PtAg<sub>3</sub> in Pm-3m, no. 221, Sc<sub>Ag</sub> defect, on 1 of 24 sublattice sites; r2SCAN; density of states within about 0.4 eV of the Fermi level: 0.260 states/eV per atom
Fe<sub>4</sub>Co<sub>3</sub>Ni in Pmmm, no. 47; r2SCAN; lattice constant a: 2.876 Å; lattice constant b: 3.991 Å; lattice constant c: 7.982 Å
Hf<sub>5</sub>Mn<sub>4</sub>Ga in P4/mmm, no. 123; r2SCAN; magnetic moment: 0.82 μB/atom
L11 PtCu in R-3m, no. 166; r2SCAN; lattice constant a: 2.725 Å; lattice constant c: 12.70 Å [observed: a = 2.7, c = 12.9 Å (L1_1 (rhombohedral, ordered))]